DFT results

ZrAt2Br (Cmcm)
functional: r²SCAN+rVV10
plasma frequency: 2.23 eV
rms Fermi velocity: 5.60 ×10⁵ m/s
resistivity times mean free path: 69.0 ×10⁻¹⁶ Ω m²
lowest plasma frequency: 0.59 eV
highest plasma frequency: 3.72 eV
resistivity times mean free path along best axis: 28.8 ×10⁻¹⁶ Ω m²

Nb2Zr (P63/mmc)
functional: r2SCAN
plasma frequency: 3.58 eV
rms Fermi velocity: 2.68 ×10⁵ m/s
resistivity times mean free path: 11.2 ×10⁻¹⁶ Ω m²
lowest plasma frequency: 3.42 eV
highest plasma frequency: 3.66 eV
resistivity times mean free path along best axis: 10.7 ×10⁻¹⁶ Ω m²

In4Mg3La (P4/mmm)
functional: r2SCAN
plasma frequency: 4.69 eV
rms Fermi velocity: 7.52 ×10⁵ m/s
resistivity times mean free path: 17.8 ×10⁻¹⁶ Ω m²
lowest plasma frequency: 4.63 eV
highest plasma frequency: 4.72 eV
resistivity times mean free path along best axis: 17.4 ×10⁻¹⁶ Ω m²

Ag6Ga (R-3)
functional: r2SCAN
plasma frequency: 7.32 eV
rms Fermi velocity: 11.2 ×10⁵ m/s
resistivity times mean free path: 10.8 ×10⁻¹⁶ Ω m²
lowest plasma frequency: 7.21 eV
highest plasma frequency: 7.38 eV
resistivity times mean free path along best axis: 10.4 ×10⁻¹⁶ Ω m²

NiPt2Zn8 (Immm)
functional: r2SCAN
plasma frequency: 5.80 eV
rms Fermi velocity: 8.36 ×10⁵ m/s
resistivity times mean free path: 12.9 ×10⁻¹⁶ Ω m²
lowest plasma frequency: 4.60 eV
highest plasma frequency: 6.57 eV
resistivity times mean free path along best axis: 10.4 ×10⁻¹⁶ Ω m²

Al2Ga7Y3 (Cmmm)
functional: r2SCAN
plasma frequency: 4.16 eV
rms Fermi velocity: 6.58 ×10⁵ m/s
resistivity times mean free path: 20.3 ×10⁻¹⁶ Ω m²
lowest plasma frequency: 3.32 eV
highest plasma frequency: 4.68 eV
resistivity times mean free path along best axis: 16.8 ×10⁻¹⁶ Ω m²

Sn2Pd3S2 (I213)
functional: r2SCAN
plasma frequency: 2.07 eV
rms Fermi velocity: 2.95 ×10⁵ m/s
resistivity times mean free path: 38.0 ×10⁻¹⁶ Ω m²

Au2Sr3Ge4 (C2/m)
functional: r2SCAN
plasma frequency: 2.89 eV
rms Fermi velocity: 4.78 ×10⁵ m/s
resistivity times mean free path: 29.7 ×10⁻¹⁶ Ω m²
lowest plasma frequency: 1.68 eV
highest plasma frequency: 3.91 eV
resistivity times mean free path along best axis: 17.1 ×10⁻¹⁶ Ω m²

AuPd2Ni (R-3m)
functional: r2SCAN
plasma frequency: 6.31 eV
rms Fermi velocity: 6.77 ×10⁵ m/s
resistivity times mean free path: 9.48 ×10⁻¹⁶ Ω m²
lowest plasma frequency: 5.13 eV
highest plasma frequency: 6.82 eV
resistivity times mean free path along best axis: 7.92 ×10⁻¹⁶ Ω m²

Pt5Pd5Fe2 (C2/m)
functional: r2SCAN
plasma frequency: 4.46 eV
rms Fermi velocity: 4.00 ×10⁵ m/s
resistivity times mean free path: 12.4 ×10⁻¹⁶ Ω m²
lowest plasma frequency: 4.19 eV
highest plasma frequency: 4.69 eV
resistivity times mean free path along best axis: 11.3 ×10⁻¹⁶ Ω m²

CaLa2Pt4Ga3 (P-4m2)
functional: r2SCAN
plasma frequency: 3.85 eV
rms Fermi velocity: 4.28 ×10⁵ m/s
resistivity times mean free path: 15.0 ×10⁻¹⁶ Ω m²
lowest plasma frequency: 2.87 eV
highest plasma frequency: 4.26 eV
resistivity times mean free path along best axis: 11.9 ×10⁻¹⁶ Ω m²

PdIr (Pmmn)
functional: r2SCAN
plasma frequency: 5.84 eV
rms Fermi velocity: 4.09 ×10⁵ m/s
resistivity times mean free path: 6.60 ×10⁻¹⁶ Ω m²
lowest plasma frequency: 5.02 eV
highest plasma frequency: 6.38 eV
resistivity times mean free path along best axis: 5.88 ×10⁻¹⁶ Ω m²

SnZr3N2 (P63/mmc)
functional: r2SCAN
plasma frequency: 3.60 eV
rms Fermi velocity: 5.22 ×10⁵ m/s
resistivity times mean free path: 20.6 ×10⁻¹⁶ Ω m²
lowest plasma frequency: 3.24 eV
highest plasma frequency: 3.77 eV
resistivity times mean free path along best axis: 19.1 ×10⁻¹⁶ Ω m²

AgFeCaP (P4/nmm)
functional: r2SCAN
plasma frequency: 2.68 eV
rms Fermi velocity: 3.47 ×10⁵ m/s
resistivity times mean free path: 30.1 ×10⁻¹⁶ Ω m²
lowest plasma frequency: 1.50 eV
highest plasma frequency: 3.11 eV
resistivity times mean free path along best axis: 24.5 ×10⁻¹⁶ Ω m²

Pa2MnSeS4 (C2/m)
functional: r2SCAN
plasma frequency: 0.52 eV
rms Fermi velocity: 1.55 ×10⁵ m/s
resistivity times mean free path: 294 ×10⁻¹⁶ Ω m²
lowest plasma frequency: 0.15 eV
highest plasma frequency: 0.64 eV
resistivity times mean free path along best axis: 191 ×10⁻¹⁶ Ω m²

ZnPdHo (P-62m)
functional: r2SCAN
plasma frequency: 3.84 eV
rms Fermi velocity: 3.91 ×10⁵ m/s
resistivity times mean free path: 14.6 ×10⁻¹⁶ Ω m²
lowest plasma frequency: 3.24 eV
highest plasma frequency: 4.83 eV
resistivity times mean free path along best axis: 9.33 ×10⁻¹⁶ Ω m²

Ni5ScGe2 (Immm)
functional: r2SCAN
plasma frequency: 3.07 eV
rms Fermi velocity: 2.71 ×10⁵ m/s
resistivity times mean free path: 17.1 ×10⁻¹⁶ Ω m²
lowest plasma frequency: 2.90 eV
highest plasma frequency: 3.18 eV
resistivity times mean free path along best axis: 13.4 ×10⁻¹⁶ Ω m²

LaBa5 (Cm)
functional: r2SCAN
plasma frequency: 1.71 eV
rms Fermi velocity: 2.96 ×10⁵ m/s
resistivity times mean free path: 53.8 ×10⁻¹⁶ Ω m²
lowest plasma frequency: 1.05 eV
highest plasma frequency: 2.42 eV
resistivity times mean free path along best axis: 28.2 ×10⁻¹⁶ Ω m²

Al5Rh4V (P4/mmm)
functional: r2SCAN
plasma frequency: 3.17 eV
rms Fermi velocity: 4.06 ×10⁵ m/s
resistivity times mean free path: 22.0 ×10⁻¹⁶ Ω m²
lowest plasma frequency: 2.07 eV
highest plasma frequency: 3.60 eV
resistivity times mean free path along best axis: 16.5 ×10⁻¹⁶ Ω m²

PuLu4N5 (I4/mmm)
functional: r2SCAN
plasma frequency: 1.10 eV
rms Fermi velocity: 3.90 ×10⁵ m/s
resistivity times mean free path: 180 ×10⁻¹⁶ Ω m²
lowest plasma frequency: 0.32 eV
highest plasma frequency: 1.32 eV
resistivity times mean free path along best axis: 126 ×10⁻¹⁶ Ω m²

Al2Ni6Gd3 (Im-3m)
functional: r2SCAN
plasma frequency: 2.26 eV
rms Fermi velocity: 3.03 ×10⁵ m/s
resistivity times mean free path: 31.0 ×10⁻¹⁶ Ω m²
spin polarisation of current: -7 %

NpEu2SrO6 (C2/m)
functional: r²SCAN+U
plasma frequency: 0.21 eV
rms Fermi velocity: 0.14 ×10⁵ m/s
resistivity times mean free path: 169 ×10⁻¹⁶ Ω m²
lowest plasma frequency: 0.16 eV
highest plasma frequency: 0.26 eV
resistivity times mean free path along best axis: 118 ×10⁻¹⁶ Ω m²

Ga2Pd4Mg (Cc)
functional: r2SCAN
plasma frequency: 4.38 eV
rms Fermi velocity: 6.27 ×10⁵ m/s
resistivity times mean free path: 17.4 ×10⁻¹⁶ Ω m²
lowest plasma frequency: 3.65 eV
highest plasma frequency: 4.78 eV
resistivity times mean free path along best axis: 15.2 ×10⁻¹⁶ Ω m²

Pd2SrSb2 (P21/m)
functional: r2SCAN
plasma frequency: 3.85 eV
rms Fermi velocity: 5.57 ×10⁵ m/s
resistivity times mean free path: 20.1 ×10⁻¹⁶ Ω m²
lowest plasma frequency: 2.39 eV
highest plasma frequency: 4.41 eV
resistivity times mean free path along best axis: 15.7 ×10⁻¹⁶ Ω m²

HfCeLi2Se4 (P2/m)
functional: r2SCAN
plasma frequency: 2.53 eV
rms Fermi velocity: 3.82 ×10⁵ m/s
resistivity times mean free path: 30.7 ×10⁻¹⁶ Ω m²
lowest plasma frequency: 1.58 eV
highest plasma frequency: 3.34 eV
resistivity times mean free path along best axis: 19.2 ×10⁻¹⁶ Ω m²

Ho3Ag4Sn4 (Immm)
functional: r2SCAN
plasma frequency: 2.98 eV
rms Fermi velocity: 6.15 ×10⁵ m/s
resistivity times mean free path: 37.1 ×10⁻¹⁶ Ω m²
lowest plasma frequency: 2.16 eV
highest plasma frequency: 3.70 eV
resistivity times mean free path along best axis: 26.7 ×10⁻¹⁶ Ω m²

Bi2Pt2ZrMg (I-42d)
functional: r2SCAN
plasma frequency: 0.35 eV
rms Fermi velocity: 2.38 ×10⁵ m/s
resistivity times mean free path: 997 ×10⁻¹⁶ Ω m²
lowest plasma frequency: 0.28 eV
highest plasma frequency: 0.38 eV
resistivity times mean free path along best axis: 868 ×10⁻¹⁶ Ω m²

Ta2V3Sn (P63/mmc)
functional: r2SCAN
plasma frequency: 2.80 eV
rms Fermi velocity: 1.94 ×10⁵ m/s
resistivity times mean free path: 13.5 ×10⁻¹⁶ Ω m²
lowest plasma frequency: 2.69 eV
highest plasma frequency: 3.00 eV
resistivity times mean free path along best axis: 12.5 ×10⁻¹⁶ Ω m²

Y8Se (P-62m)
functional: r2SCAN
plasma frequency: 1.34 eV
rms Fermi velocity: 1.64 ×10⁵ m/s
resistivity times mean free path: 49.8 ×10⁻¹⁶ Ω m²
lowest plasma frequency: 1.19 eV
highest plasma frequency: 1.60 eV
resistivity times mean free path along best axis: 33.8 ×10⁻¹⁶ Ω m²

Ga2ZnAg5 (Immm)
functional: r2SCAN
plasma frequency: 6.79 eV
rms Fermi velocity: 10.5 ×10⁵ m/s
resistivity times mean free path: 11.7 ×10⁻¹⁶ Ω m²
lowest plasma frequency: 5.77 eV
highest plasma frequency: 7.37 eV
resistivity times mean free path along best axis: 10.1 ×10⁻¹⁶ Ω m²

Zr8C3As2N3 (P-3m1)
functional: r2SCAN
plasma frequency: 2.84 eV
rms Fermi velocity: 4.61 ×10⁵ m/s
resistivity times mean free path: 29.3 ×10⁻¹⁶ Ω m²
lowest plasma frequency: 1.44 eV
highest plasma frequency: 3.33 eV
resistivity times mean free path along best axis: 21.6 ×10⁻¹⁶ Ω m²

Ba2Zn3Si4 (C2/m)
functional: r2SCAN
plasma frequency: 2.10 eV
rms Fermi velocity: 5.54 ×10⁵ m/s
resistivity times mean free path: 66.1 ×10⁻¹⁶ Ω m²
lowest plasma frequency: 1.57 eV
highest plasma frequency: 2.61 eV
resistivity times mean free path along best axis: 45.0 ×10⁻¹⁶ Ω m²